## LiBaTiNbO6 [F-43m]
WC results
computed smallest valence-to-conduction band gap at the same k-point: 1.651 eV

## In3Al2P5 [R3m], -1.2% biaxial strain in the (0001) plane
GGA-PBE results
strain perpendicular to the (0001) plane: 0.651 %

## C4Si [R-3m]
PET-OMat-S (machine-learned potential) results
bulk modulus B_0: 279 GPa

## NaLiTa2S6 [R32], at 15 GPa
GGA-PBEsol results
lattice parameter a: 6.299 angstrom
c-axis lattice parameter: 14.97 angstrom
crystal density: 5.658 g/cc
average nearest-neighbor distance ⟨d_NN⟩: 2.309 angstrom
shortest center-to-vertex distance in the Ta coordination polyhedron: 2.321 angstrom
maximum first-shell bond length around tantalum: 2.363 angstrom